Calculations on Hf₂Ti₂MoN₅ [#160] with SevenNet-0 (machine-learned potential) yield a lowest optical phonon at the zone centre (negative if imaginary) of 58.61 cm⁻¹.
Experimentally, La2O3 (P-3m1) has an electronic permittivity of 4 (from refractive index squared). Calculations on La2O3 [P6/mmm] with PBE yield a lowest optical phonon at the zone centre (negative if imaginary) of 61.83 cm⁻¹ and a mean electronic relative permittivity of 3.675.
Calculations on ZnSe [#129] (-3% biaxial strain in the (001) plane) with PET-MAD-S 1.6+D3(BJ) (machine-learned potential) yield a lowest optical phonon at the zone centre (negative if imaginary) of 98.15 cm⁻¹.
Calculations on TiNbGa2 [Pmmm] with LDA yield a lowest optical phonon at the zone centre (negative if imaginary) of 88.06 cm⁻¹.
Calculations on CuPt-ordered Ga₂PAs with GFN1-xTB (tight binding) yield a lowest optical phonon at the zone centre (negative if imaginary) of 58.81 cm⁻¹.
Calculations on tetragonal HfO₂ (-2% uniaxial strain along [001]) with PBEsol yield a lowest optical phonon at the zone centre (negative if imaginary) of 107.3 cm⁻¹.
In the lab, unstrained TiO2 (rutile, P42/mnm) shows an electronic permittivity of 7.37 (weighted mean over directions), a refractive index of 2.903 (at 589 nm, higher of two principal indices) and a size of the birefringence of 0.287 (mean value). Calculations on rutile (TiO₂) (+1% biaxial strain in the (001) plane, other dimensions held) with r2SCAN+D3(BJ) yield a lowest optical phonon at the zone centre (negative if imaginary) of 29.85 cm⁻¹, a mean electronic relative permittivity of 6.983, a long-wavelength refractive index (mean over directions) of 2.643 and a birefringence (extraordinary less ordinary index) of 0.250.
Calculations on Heusler Ni₂ZnGe (at 6 GPa) with PBE yield a lowest optical phonon at the zone centre (negative if imaginary) of 152.8 cm⁻¹.